Simulation summary

## rutile SnO2 in P42/mnm, F on O's site next to a vacancy of Sn, charge -2, spin 1/2, about C1 symmetry, nucleus: Sn with 6 O at 2.02 to 2.08 Å, 2.07 Å from the atom with the most spin
PBEsol on HSE06 geometries results
remark: the isotropic part lacks core polarization
isotropic component of the tin-119 hyperfine tensor: 246 MHz
axial hyperfine parameter b(¹¹⁹Sn) in A∥ = a + 2b: 4.10 MHz